DFT results

rhombohedral Sn3Zn2Te5 (space group R-3m) was studied in DFT (LDA), where its D(E) averaged from about 0.2 eV below to about 0.2 eV above EF equals 0.160 states/eV per atom. Within DFT-PBEsol, LaPtAuAl2 (space group P4/nmm) is found to have an E_f of -0.94 eV atom⁻¹. Within PET-MAD-S 1.6 (machine-learned potential), rhombohedral BaHgZn2 (space group R3m) (remark: without LO-TO splitting) is found to have a highest optical phonon frequency at Γ of 148 1/cm. Within DFT (LDA), tetragonal VNbO5 (space group P4/nmm) (remark: doubtful: it relaxed to a cell whose proportions differ from the given one's by over 8%) is found to have an E_f of -2.66 eV atom⁻¹. Within SevenNet-l3i5 (machine-learned potential), cubic Rb3CrS4 (space group I-43m) is found to have a softest optical mode frequency at q = 0 (negative if unstable) of 37.47 1/cm. orthorhombic NbNiSi3 (space group Cmmm) (+1.6% uniaxial deformation along [001], cell otherwise fixed) was studied in DFT-HSE06, where its D(E) averaged from about 0.2 eV below to about 0.2 eV above EF equals 0.404 states/eV per atom, its E(ε) − E(0) equals 2.996 meV per atom and its σ (uniaxial, tension positive) equals 4.231 GPa. Within optPBE-vdW, trigonal In4P2AsSb (space group P3m1) is found to have a Hill shear modulus of 22.10 GPa, a polycrystalline Young's modulus (Hill) of 57.29 GPa, a C11 of 77.47 GPa, a C12 of 36.29 GPa, a C13 of 24.97 GPa and a C33 of 94.65 GPa. hexagonal CaLa2Zn6 (space group P6/mmm) (-1.5% uniaxial deformation along [0001]) was studied in DFT-r2SCAN, where its calculated band gap equals 0.00 eV.